DFT results

Calculations on Ca3Pd2Zn4Ga5 (space group Immm) with a learned potential, Reuss's bound at 300 K, on a structure that the potential relaxed and DFT didn't yield a MLIP-predicted bulk modulus (Reuss average) at room temperature of 61.8 GPa.

With r²SCAN+rVV10, we obtain for Sr(OH)2 (space group P-3m1) a calculated band gap Eg of 4.4 eV.

With HSE06, we obtain for Si₂OCl₂ (space group No. 12) a calculated lowest direct bandgap of 1.75 eV.

Calculations on β-YPS with r2SCAN yield a total (electronic + ionic) dielectric constant of 9.

Calculations on KInS₂ (space group No. 166) with HSE06 yield a net spin moment of 0.0 μB/atom.

Calculations on LuIrSi (space group No. 62) with r²SCAN+rVV10 yield a bandwidth of hyperbolic dispersion of 0.00 eV, a chroma √(a*² + b*²) of 2, a L* of 71, a CIE a* of 0.00, a b* color value (+ yellow, − blue) of -2 and a minimum plasma frequency over polarization directions of 1.97 eV.

With derived from harmonic phonons (r²SCAN+U, with PBE+U's Born charges), we obtain for Ruddlesden-Popper Sr₂MnO₄ a CV/V (r2SCAN+U, harmonic, T = 298 K) of 2.62 MJ/(m³·K).

With PBEsol, we obtain for Lu₂Ru (space group No. 139) an E_f of -0.4 eV/atom.

Calculations on Na₃YBi₂ (space group No. 164) with r²SCAN+rVV10 yield a volumetric mass density of 5.80 g/cm^3, a signed distance to the hull of all other phases (positive above) of 78 meV per atom and an E_coh of 2.77 eV/atom.

With r2SCAN, we obtain for ScRh₂In (space group No. 225) a volumetric mass density of 9.30 g/cm^3, an E_coh of 5.25 eV/atom and a density of states at the Fermi level of 0.162 per eV per atom.

Calculations on WOCl3 (space group Immm) with HSE06 yield a calculated lowest direct bandgap of 1.21 eV.

With r²SCAN+rVV10, from the optical spectrum, we obtain for NbTe₂ (niobium(IV) telluride) (space group No. 166) a conduction-electron plasma energy of 3.33 eV.

Calculations on Ca2AgSbTe4 (space group Cmmm) with HSE06 yield a calculated band gap Eg of 0.0 eV.

Calculations on CuInSi₂P₄ (space group No. 82) with r2SCAN yield a mean atomic volume of 20 Å^3/atom.

Calculations on Li₃AgCr₂O₈ (space group No. 2) with HSE06 yield a calculated lowest direct bandgap of 2.62 eV.

With Boltzmann equation in r²SCAN+rVV10, we obtain for Dy₃CuSiSe₇ (space group No. 173) (temperature: 300) an orientation-averaged phonon thermal conductivity at room temperature from r²SCAN Boltzmann transport calculations of 1.42 W/m-K, a smallest principal value of the lattice thermal conductivity tensor at room temperature from the Boltzmann transport equation with r²SCAN of 1.39 W/m-K, a κph anisotropy ratio (max/min, 300 K, r2SCAN-BTE) of 1.08, an average frequency-normalised phonon broadening at room temperature from r2SCAN including dispersion interactions of 2.0 % and a relative coherence contribution to the lattice thermal conductivity at room temperature (dispersion-corrected r2SCAN) of 13 %.